DFT results

## Sr2HgO2Br2 (C2/m), In substituting for Hg, 1 in 4
DFT (r2SCAN) results
theoretical largest energy gap near the Fermi level: 2.578 eV
theoretical HOMO-LUMO gap: 0.391 eV

## Sn3Ge2Si (Cm, monoclinic)
DFT (PBEsol) results
V/N: 27.8 A^3/atom

## Ta3Nb8 (001) (C2/m, monoclinic), d_slab = 12.4 Å
DFT (r2SCAN) results
electronic density of states near the Fermi level (within about 0.2 eV): 1.246 states/eV per atom

## Na3Ca3InP4 (P63mc), Li substituting for Na, 1 in 12
DSH results
theoretical largest energy gap near the Fermi level: 2.008 eV
theoretical HOMO-LUMO gap: 2.008 eV

## NbTe3 (P21/m, monoclinic)
DFT-LDA results
remark: doubtful: it includes the strain energy of another functional's geometry
formation energy from the elements: -0.33 eV/atom

## RuPdGaAl (F-43m, cubic), zinc atom occupying a gallium lattice site, site fraction 1/8
DFT (r2SCAN) results
electronic density of states near the Fermi level (within about 0.4 eV): 0.302 states/eV per atom

## ordered Hf0.75Zr0.25P (P3m1, trigonal), neutral zirconium vacancy defect, relative to the pure elements, supercell of 32 atoms
DFT (r2SCAN) results
formation energy E_f: 3.81 eV

## β′-Mg9Si5, arsenic atom occupying a silicon lattice site (site 1 of 3), site fraction 1/10
r2SCAN+SOC results
electronic density of states near the Fermi level (within about 0.4 eV): 0.209 states/eV per atom

## Pt5NiGeSi2 (Amm2)
DFT (PBEsol) results
wavenumber of the lowest-lying optical phonon at the Brillouin zone centre (negative if imaginary): 51.86 cm-1

## Sc2CoAl4Ge2 (100) (I4/mmm, tetragonal), d_slab = 8.0 Å
hybrid DFT (HSE06) results
electronic density of states near the Fermi level (within about 0.2 eV): 0.444 states/eV per atom

## Mg2La3Au3Sn (Amm2, orthorhombic)
DFT (r2SCAN) results
formation energy from the elements: -0.81 eV/atom

## NaO2Cl (100) (C2/c, monoclinic), d_slab = 8.7 Å
DFT-LDA results
theoretical direct band gap: 2.716 eV

## InS (Pnnm, orthorhombic), carbon atom occupying a sulfur lattice site, dopant: C, 6.25%
HISS results
remark: doubtful
theoretical largest energy gap near the Fermi level: 1.493 eV
expt.: undoped InS (orthorhombic, Pnnm): band gap 1.9 eV

## Y8BTe4S3 (R-3m, rhombohedral), carbon atom occupying a sulfur lattice site, site fraction 1/6
DFT (r2SCAN) results
electronic density of states near the Fermi level (within about 0.4 eV): 0.321 states/eV per atom

## Ca2PdAu (Cmmm)
DFT (PBEsol) results
V/N: 21.8 A^3/atom

## NiSi2 (I4/mmm, tetragonal), gold atom occupying a nickel lattice site, -0.75% equibiaxial strain parallel to (001), Au doping level 12.5%
DFT (PBEsol) results
length of lattice vector a: 3.783 angstrom
cell parameter along the c axis: 5.661 angstrom
⟨d⟩ from the doped site to its 8 NNs: 2.498 angstrom
relative variation of the volume per atom: 3.958 %

## MgZnIn (P-6m2), (11-20) surface, 11.6 Å film
DFT-LDA results
E_vac − EF: 4.29 eV

## Y2Si2O7 (P43212, tetragonal)
DFT (PBEsol) results
static k value: 10.1

## In6P2As3Sb (P1, triclinic), neutral antisite antimony on the arsenic sublattice (site 1 of 3), relative to the pure elements, supercell of 24 atoms
r2SCAN+SOC results
remark: doubtful: it includes the strain energy of another functional's geometry
formation energy E_f: 0.50 eV

## BaCuBi (I41md), (110) surface, 8.3 Å film
hybrid DFT (HSE06) results
remark: doubtful: it includes the strain energy of another functional's geometry
surface energy σ: 0.49 J m⁻²

## SrCaAuN (P21/m), Mg substituting for Ca, 1 in 8
MACE-MPA-0 (machine-learned potential) results
substitutional energy: 0.46 eV

## La3Cu (100) (Imm2, orthorhombic), d_slab = 7.2 Å
hybrid DFT (HSE06) results
remark: doubtful: it includes the strain energy of another functional's geometry
surface energy σ: 0.81 J m⁻²

## BaRhB (P4/nmm, tetragonal)
SOGGA11 results
electronic density of states near the Fermi level (within about 0.4 eV): 0.601 states/eV per atom

## CuAu-type NbIr, beryllium atom occupying an iridium lattice site, site fraction 1/16
hybrid DFT (HSE06) results
remark: doubtful: it includes the strain energy of another functional's geometry
substitutional energy: 1.28 eV

## Hf2Zr5MoC4N4 (Fmm2), close pair
hybrid DFT (HSE06) results
electronic density of states near the Fermi level (within about 0.4 eV): 0.198 states/eV per atom

## VCr2 (I4/mmm), (001) surface, 8.6 Å film
DFT (r2SCAN) results
remark: doubtful
E_vac − EF: 3.68 eV

## HfZrSnN (P-6m2, hexagonal), neutral native zirconium interstitial, 32-atom host supercell
MS1 results
electronic density of states near the Fermi level (within about 0.4 eV): 0.430 states/eV per atom

## Ta5Pd (110) (P4/mmm, tetragonal), d_slab = 7.0 Å
HISS results
theoretical band gap: 0.00 eV

## ordered Ba0.75Ca0.25 (11-20) (P-6m2, hexagonal), d_slab = 6.3 Å
DFT (r2SCAN) results
remark: doubtful: a label or description may not fit the structure that was computed
surface energy σ: 0.34 J m⁻²

## ordered Zr0.5Ti0.5Te2 (P2/m, monoclinic), sulfur atom occupying a tellurium lattice site (next to 1 Ti and 2 Zr), site fraction 1/16
r2SCAN+D3(BJ) results
length of lattice vector a: 6.627 angstrom
b lattice parameter: 3.864 angstrom
cell parameter along the c axis: 6.702 angstrom
⟨d⟩ from the doped site to its 3 NNs: 2.504 angstrom
relative variation of the volume per atom: -0.995 %

## sanguite (KCuCl3) (P21/c), (010) surface, 13.7 Å film
vdW-DF2 results
remark: not the ground state; doubtful: it includes the strain energy of another functional's geometry
surface energy σ: 0.31 J m⁻²

## WMoS2Se2 (P-6m2, hexagonal), vanadium atom occupying a tungsten lattice site (next to 6 S), site fraction 1/6
r2SCAN+rVV10 results
length of lattice vector a: 3.240 angstrom
cell parameter along the c axis: 25.30 angstrom
⟨d⟩ from the doped site to its 6 NNs: 2.374 angstrom
relative variation of the volume per atom: -0.828 %